Calculated properties

With r2SCAN+rVV10, we obtain for Sn₆TeSe₃S₂ (C2/m) a tin 5s density of states at the Fermi energy per eV per tin atom of 0.016, a tin 5p density of states at the Fermi energy per eV per tin atom of 0.032, a tellurium 5s density of states at the Fermi energy per eV per tellurium atom of 0.005, a tellurium 5p density of states at the Fermi energy per eV per tellurium atom of 0.041, a selenium 4p density of states at the Fermi energy per eV per selenium atom of 0.026 and a sulfur 3p density of states at the Fermi energy per eV per sulfur atom of 0.016.
Calculations on Cu₂GaSe₂S (Cc) with DFT (r2SCAN) yield a copper 3d density of states at the Fermi energy per eV per copper atom of 0.57, a gallium 4s density of states at the Fermi energy per eV per gallium atom of 0.011, a gallium 4p density of states at the Fermi energy per eV per gallium atom of 0.045, a selenium 4p density of states at the Fermi energy per eV per selenium atom of 0.72 and a sulfur 3p density of states at the Fermi energy per eV per sulfur atom of 0.21.